Simulation summary

compound  case  functional  remark  result
C_O accompanied by added H near the interface of an a-SiO₂ layer on a-InGaZnO₄ (model #2)  within non-crystalline InGaZnO₄, 3.7 Å from interface no. 1  TASK  one site in one model; a metastable level in HSE06; the glass itself may hold the carrier; the passivant doesn't stay bonded at the defect; includes a wider rearrangement of the stack; an unsure charge correction; its depth differs with its charge; the same calculation in HSE06 missed its lab check  (+7/+5) charge transition level above the a-InGaZnO₄ VBM 1.95 eV; (+5/+3) charge transition level above the a-InGaZnO₄ VBM 1.85 eV
O-site N with added H close to the a-Al₂O₃/a-InGaZnO₄ interface  within non-crystalline InGaZnO₄, 6.6 Å from interface no. 2  r2SCAN  one site in one model; one charge is only metastable; the glass itself may hold the carrier; the passivant doesn't stay bonded at the defect; includes a wider rearrangement of the stack; an unsure charge correction; the same calculation in HSE06 missed its lab check  (+4/+3) charge transition level above the a-InGaZnO₄ VBM 1.67 eV